{"formula": "monoclinic Sc2HfNb3N6", "sg": "C2/m, monoclinic", "xc": "r2SCAN", "interband ε2 (0.5 eV)": 74, "interband ε2 (0.75 eV)": 47, "interband ε2 (1 eV)": 31, "interband ε2 (1.25 eV)": 14, "interband ε2 (1.5 eV)": 12, "interband ε2 (2 eV)": 20}
{"formula": "Ti2NbGa3", "sg": "Cmmm", "xc": "r2SCAN", "interband ε2 (3 eV)": 14, "interband ε2 (5 eV)": 12}
{"formula": "monoclinic SrZnIn", "sg": "C2/m, monoclinic", "xc": "r2SCAN", "interband ε2 (0.5 eV)": 27, "interband ε2 (0.75 eV)": 32, "interband ε2 (1 eV)": 29, "interband ε2 (1.25 eV)": 22, "interband ε2 (1.5 eV)": 25, "interband ε2 (2 eV)": 24}
{"formula": "Co2Si", "sg": "Pnma", "xc": "r2SCAN", "interband ε2 (0.5 eV)": 51, "interband ε2 (0.75 eV)": 54, "interband ε2 (1 eV)": 43, "interband ε2 (1.25 eV)": 31, "interband ε2 (1.5 eV)": 28, "interband ε2 (2 eV)": 23}
{"formula": "orthorhombic Pd2PtAg5", "sg": "Pbam, orthorhombic", "xc": "r2SCAN", "interband ε2 (3 eV)": 11, "interband ε2 (5 eV)": 4.3}
{"formula": "Mg4Pt2Zn", "sg": "R-3m", "xc": "r2SCAN", "interband ε2 (0.5 eV)": 42, "interband ε2 (0.75 eV)": 43, "interband ε2 (1 eV)": 56, "interband ε2 (1.25 eV)": 36, "interband ε2 (1.5 eV)": 36, "interband ε2 (2 eV)": 15}
{"formula": "orthorhombic LaRuSn", "sg": "Pnma, orthorhombic", "xc": "r2SCAN", "interband ε2 (3 eV)": 14, "interband ε2 (5 eV)": 9.6}
{"formula": "LiRhIn2", "sg": "Fm-3m", "xc": "r2SCAN", "interband ε2 (3 eV)": 13, "interband ε2 (5 eV)": 8.5}
{"formula": "tetragonal CrSnO4", "sg": "I-4m2, tetragonal", "xc": "r2SCAN+U", "interband ε2 (3 eV)": 1.2, "interband ε2 (5 eV)": 5.1}
{"formula": "tetragonal Mg6NiRh2", "sg": "P42/mnm, tetragonal", "xc": "r2SCAN", "interband ε2 (3 eV)": 11, "interband ε2 (5 eV)": 4.3}
{"formula": "hexagonal Ca2Au6Ge3", "sg": "P-62m, hexagonal", "xc": "r2SCAN", "interband ε2 (3 eV)": 8.0, "interband ε2 (5 eV)": 5.7}
{"formula": "monoclinic InTaI6", "sg": "C2/m, monoclinic", "xc": "r2SCAN+rVV10", "interband ε2 (0.5 eV)": 19, "interband ε2 (0.75 eV)": 5.0, "interband ε2 (1 eV)": 1.3, "interband ε2 (1.25 eV)": 0.56, "interband ε2 (1.5 eV)": 0.56, "interband ε2 (2 eV)": 7.0}
{"formula": "monoclinic Sc6TeSe3S2", "sg": "C2/m, monoclinic", "xc": "r2SCAN", "interband ε2 (0.5 eV)": 58, "interband ε2 (0.75 eV)": 36, "interband ε2 (1 eV)": 24, "interband ε2 (1.25 eV)": 16, "interband ε2 (1.5 eV)": 12, "interband ε2 (2 eV)": 5.3}
{"formula": "orthorhombic NbV5W6", "sg": "Immm, orthorhombic", "xc": "r2SCAN", "interband ε2 (3 eV)": 20, "interband ε2 (5 eV)": 23}
{"formula": "hexagonal Y3PtIn3Sn2", "sg": "P-62m, hexagonal", "xc": "r2SCAN", "interband ε2 (3 eV)": 18, "interband ε2 (5 eV)": 7.1}
{"formula": "In2Hf3Se6", "sg": "C2/m", "xc": "r2SCAN+rVV10", "interband ε2 (3 eV)": 9.1, "interband ε2 (5 eV)": 12}